First-principles data

* bare TiN(100) surface, tricarbonyl(cycloheptatriene)molybdenum adsorbed on a full inhibitor layer of pyridine (bound by pyridine → C5H4N* + ½ H2; 4.5 per nm²), less one molecule per cell,, 1.78 nm² cell, gas at 10 Pa: transition-state theory on r2SCAN+rVV10 (remark: not checked against measurements; its electronic state is in doubt; with estimated vibrations) log10 of the equilibrium fractional coverage by the intact molecule at 250 °C, ignoring reactions -8.9
* amorphous Al₂O₃ with 7.2 OH/nm², reaction O-H* + Hf(OiPr)4 → O-Hf(OiPr)3* + iPrOH (Hf(OiPr)4 = tetraisopropoxohafnium), 2.22 nm² cell, gas at 10 Pa: transition-state theory on ωB97M-V//r2SCAN+rVV10 (remark: r2SCAN+rVV10 missed its lab check on sticking probabilities; a lower path may exist; includes a surface proton's move; one patch of a glass that a learned potential made; the slab has a lower form) activation energy of the reaction from the adsorbed state, from the local Arrhenius slope at 250 °C 0.51 eV, log10 of the first-order rate constant for reaction of the adsorbed species, in s⁻¹, at 250 °C 7.6
* OH-terminated wz-CoO(0001), 5.7 bridge-bonded OH per nm², a model for cobalt's native oxide, reaction [C4H9O3P]H* + HfCl4 → [C4H9O3P]HfCl3* + HCl at a full inhibitor layer of butylphosphonic acid (bound by BuPO3H2 → PC4H10O3* + H*; 2.8 per nm²), 1.40 nm² cell, gas at 10 Pa: transition-state theory on rev-vdW-DF2//r2SCAN+rVV10 (remark: not checked against measurements; a chelated product may be lower; from a constrained structure, not a true saddle; the rate leaves out the wait in a deeper state, so may be far too fast; the top is only an upper limit; the top may be a constrained point on the way into the layer; this method nearly closes the oxide's gap; with estimated vibrations) log10 of the reverse rate constant in s⁻¹ at 250 °C 3.9
* amorphous HfO₂ carrying chemisorbed O-MoH(C₅H₅)₂* (from MoCp2H2 + O-H*, H₂ eliminated), 6.7 OH per nm², reaction MoH(C5H5)2* + H2 → MoH2(C5H5)* + CpH, 1.19 nm² cell, gas at 10 Pa: transition-state theory on r2SCAN+rVV10 (remark: not checked against measurements; a lower path may exist; one patch of a glass that a learned potential made; the reference surface relaxed to a lower form; with estimated vibrations) log10 of the first-order pre-exponential factor for reaction of the adsorbed species in s⁻¹ at 250 °C 12.5, log10 of the first-order rate constant for reaction of the adsorbed species, in s⁻¹, at 250 °C -4.3